Simulation summary

Crystal & Case & Theory & Remark & Result \\
\hline
reaction Ni(CH2CHCH)(Cp)* → Ni(Cp)* + CH2CHCH* on Ni/Si-terminated NiSi(111) & - & rev-vdW-DF2 & this method missed its lab check & activation barrier from the adsorbed reactant 0.50 eV \\
the reaction MoO2Cl2* → MoOCl2* + O* on Si-terminated tetragonal MoSi2(112) precovered with 16.9 Si per nm² & 1.24 nm² cell & RPBE//rev-vdW-DF2 & the surface itself rearranges; the layer rearranges into a lower form than its reference; the layer has a lower arrangement that the search missed; the saddle has no imaginary mode on a rigid slab; counts from the reactant's rearranged layer; the top may be too high, as its layer is in a higher form than the reactant's; the saddle is mainly another motion than the bond's breaking; further bonds break past the saddle & activation barrier from the adsorbed reactant 0.52 eV \\
splitting of an adsorbed CCH2CH2C molecule into 2 CH2C adspecies on Ir(111) & - & RPBE//rev-vdW-DF2 & - & activation barrier from the adsorbed reactant 1.57 eV \\
elementary step cyclo[CH2CH2CH2CH2CH2CH]* → cyclo[CH2CH2CH2CH2CHCH]* + H* on the Ru(0001) surface & - & rev-vdW-DF2 & this method missed its lab check & activation barrier from the adsorbed reactant 0.29 eV \\
dissociation of adsorbed WOI3 into WI3* and O* on Si-terminated t-WSi2(112) (tetragonal) & - & optB88-vdW//rev-vdW-DF2 & the same calculation in rev-vdW-DF2 missed its lab check; the surface itself rearranges; the saddle has no imaginary mode on a rigid slab & activation barrier from the adsorbed reactant 0.23 eV \\
the reaction CH3C(CH3)O* → CH3CCH3* + O* on N/Ti-terminated TiN(100) & - & r2SCAN+rVV10//rev-vdW-DF2 & the same calculation in rev-vdW-DF2 missed its lab check & activation barrier from the adsorbed reactant 0.85 eV; energy of the transition state relative to the gas-phase reactant -0.47 eV \\
surface decomposition of HCO* to CO* + H* on the Al termination of Al3Ti(110) & - & rev-vdW-DF2 & this method missed its lab check & activation barrier from the adsorbed reactant 0.55 eV \\
Al(C2H5)I2* → AlI2* + C2H5* on Al-terminated θ-CuAl2(001) & - & rev-vdW-DF2 & this method missed its lab check & activation barrier from the adsorbed reactant 0.68 eV; energy of the transition state relative to the gas-phase reactant -1.32 eV \\
the reaction SiCl2F* → SiClF* + Cl* on Si-terminated Mo3Si(110) & - & optB88-vdW//rev-vdW-DF2 & the same calculation in rev-vdW-DF2 missed its lab check & activation barrier from the adsorbed reactant 0.39 eV \\
elementary step CH3CH2CH3* → CH3CH2CH2* + H* at the Al/Ni-terminated (110) surface of NiAl & - & optB88-vdW//rev-vdW-DF2 & the same calculation in rev-vdW-DF2 missed its lab check & activation barrier from the adsorbed reactant 1.45 eV; energy of the transition state relative to the gas-phase reactant 1.10 eV \\
decomposition of adsorbed CH2C to adsorbed CHC and adsorbed H on silicon-terminated TiSi(210) (indexed with b < c < a) & - & RPBE//rev-vdW-DF2 & - & activation barrier from the adsorbed reactant 1.17 eV \\
the reaction CH3CH2CH2* → CH3CH2CH* + H* on Rh(111) & - & optB88-vdW//rev-vdW-DF2 & the same calculation in rev-vdW-DF2 missed its lab check & activation barrier from the adsorbed reactant 0.27 eV \\
reaction O2* → 2 O* on Al-terminated RuAl(100) & - & RPBE//rev-vdW-DF2 & it probably has a faster way to split; the saddle is mainly another motion than the bond's breaking & activation barrier from the adsorbed reactant 0.08 eV; energy of the transition state relative to the gas-phase reactant -2.81 eV \\
the reaction SiH2OC(CH3)(CHC(CH3)(O))* → SiHOC(CH3)(CHC(CH3)(O))* + H* on Mo(321) & - & r2SCAN+rVV10//rev-vdW-DF2 & the same calculation in rev-vdW-DF2 missed its lab check & activation barrier from the adsorbed reactant 0.16 eV \\
surface decomposition of SiHCl* to SiCl* + H* on the Si termination of NiSi2(111) & - & rev-vdW-DF2 & this method missed its lab check & activation barrier from the adsorbed reactant 0.39 eV \\
Ta(NH2)F2* → Ta(NH2)F* + F* on the N-terminated ε-TaN(10-11) surface & - & RPBE//rev-vdW-DF2 & - & activation barrier from the adsorbed reactant 0.39 eV \\
the reaction Si3H8* → SiH3SiHSiH3* + H* on Si-terminated C54-TiSi2(111) precovered with 10.3 Cl per nm² & 1.36 nm² cell & rev-vdW-DF2 & this method missed its lab check on clean surfaces' barriers; the surface itself rearranges; the layer rearranges into a lower form than its reference; an adsorbed state may be short-lived; it may split as it lands; the layer has a lower arrangement that the search missed; counts from the reactant's rearranged layer; the top may be too high, as its layer is in a higher form than the reactant's; may include a further rebuilding of the surface & activation barrier from the adsorbed reactant 1.94 eV \\
the reaction Pt(CH3)2* → Pt(CH3)* + CH3* on Si-terminated PtSi(011) (axes b < a < c) & - & rev-vdW-DF2 & this method missed its lab check; a pose with a barely broken bond is lower; the barrier may be too low, as DFT didn't follow the whole path; an earlier saddle may be higher & activation barrier from the adsorbed reactant 0.00 eV \\
*SiHN(C(CH3)(NCH(CH3)2))(CH(CH3)2) → *iPr-amd + *SiH step on copper (111) & iPr-amd: N,N'-diisopropylacetamidinate & optB88-vdW//rev-vdW-DF2 & the same calculation in rev-vdW-DF2 missed its lab check & activation barrier from the adsorbed reactant 0.54 eV \\
the reaction CNH2* → NH2* + C* on Si-terminated TaSi2(10-12) & - & RPBE//rev-vdW-DF2 & the surface itself rearranges & activation barrier from the adsorbed reactant 1.04 eV \\
the reaction H2O* → OH* + H* on W(110) & - & r2SCAN+rVV10//rev-vdW-DF2 & the same calculation in rev-vdW-DF2 missed its lab check & activation barrier from the adsorbed reactant 0.44 eV; energy of the transition state relative to the gas-phase reactant -0.41 eV \\
the reaction NiCp2* → Ni(cyclo[CCHCHCHCH])(Cp)* + H* on Ni(111) & - & r2SCAN+rVV10//rev-vdW-DF2 & the same calculation in rev-vdW-DF2 missed its lab check & activation barrier from the adsorbed reactant 0.91 eV; energy of the transition state relative to the gas-phase reactant -0.72 eV \\
reaction Al(CH3)(Cp)* → Al(CH3)* + (Cp)* on Al/Ir-terminated IrAl(110) & - & r2SCAN+rVV10//rev-vdW-DF2 & the same calculation in rev-vdW-DF2 missed its lab check & activation barrier from the adsorbed reactant 0.53 eV \\
SiH2N(CH3)2* → N(CH3)2* + SiH2* step on ruthenium/silicon-terminated CsCl-type RuSi(110) & - & r2SCAN+rVV10//rev-vdW-DF2 & the same calculation in rev-vdW-DF2 missed its lab check; the saddle has no imaginary mode on a rigid slab & activation barrier from the adsorbed reactant 1.21 eV \\